InAl3Sb2As2 (space group P1) | DFT (LDA) (remark: doubtful: it includes the strain energy of another functional's geometry) | energy of mixing from InAl3Sb4 and InAl3As4 in the Cm structure: 30.29 meV/atom
InAl3Sb3As (space group P1) | DFT (LDA) (remark: doubtful: it includes the strain energy of another functional's geometry) | energy of mixing from InAl3Sb4 and InAl3As4 in the Cm structure: 17.48 meV/atom